DFT results

compound, space group, system, functional, remark, result
WC-type MoC, -, "boron-on-carbon substitution, 1-in-18 replacement", PET-OMat-S (machine-learned potential), -, ΔE_sub 0.37 eV
Ca2PdH4, No. 139, "neutral copper at an interstitial site, 35-atom supercell, referenced to the pure elements", MACE-MPA-0 (machine-learned potential), -, formation enthalpy 0.88 eV
Cs2In2As2O, No. 12, "(010) surface, t_film = 6.5 Å", GGA-PBEsol, -, surface energy per unit area 0.47 J/m^2
V10Co, No. 12, -, r2SCAN+rVV10, -, D(E) averaged from about 0.4 eV below to about 0.4 eV above E_F 1.197 states/eV per atom
Sr3Ti2RuO9, No. 164, "barium-on-strontium substitution (site 2 of 2), 1-in-6 replacement", PET-OMat-S (machine-learned potential), -, ΔE_sub 0.41 eV
BeZnTeS, No. 8, -, HSE, doubtful: it includes the strain energy of another functional's geometry, mixing energy relative to BeZnTe2 and BeZnS2 in the R3m structure 66.09 meV per atom
Cd2HgO3, No. 166, -, vdW-DF2, -, volume per atom 16.9 Å3/atom
Ba8AuAg3, R-3m, "neutral Au-on-Ag antisite, 24-atom cell, from the pure elements", HSE, doubtful: it includes the strain energy of another functional's geometry, formation enthalpy -1.15 eV
ilmenite-type NiTiO3, -, "palladium-on-nickel substitution, 1-in-8 replacement", LDA+U, not the ground state, maximum site-projected spin moment 1.714 μB
AgBSe2, No. 2, -, r2SCAN+rVV10, -, electron band mass 0.36 m_e
Mg2PdZn5, No. 139, "copper-on-magnesium substitution, 1-in-8 replacement", MS1, doubtful: it includes the strain energy of another functional's geometry, ΔE_sub 0.19 eV
SrLaIr2Ga2, P-3m1, "Pt substituting for Ir, 1 in 8", optB86b-vdW, doubtful: it includes the strain energy of another functional's geometry, ΔE_sub -0.93 eV
Bi2Te, No. 164, "manganese-on-bismuth substitution (site 2 of 3), 1-in-24 replacement", LAK, "doubtful: the moment doesn't fit the electron count, so bands are partly filled on this k-mesh", net spin magnetization integrated over the cell 4.445 μB; maximum site-projected spin moment 4.381 μB
MgHfPtPd, No. 216, -, GGA-PBEsol, without LO-TO splitting, highest optical phonon frequency at Γ 272 cm^-1
LiBC4N4, No. 215, "gallium-on-boron substitution, 1-in-4 replacement", SevenNet-0+D3(BJ) (machine-learned potential), -, ΔE_sub 2.12 eV
Co2NiGa3, No. 164, "(10-10) surface, t_film = 10.5 Å", HSE, -, D(E) averaged from about 0.2 eV below to about 0.2 eV above E_F 0.271 states/eV per atom; degree of spin polarisation around E_F -5.06 %; maximum site-projected spin moment 1.846 μB